ZrTi₄C₄ (space group I4/m, tetragonal) by N12 → formation energy -0.8 eV atom⁻¹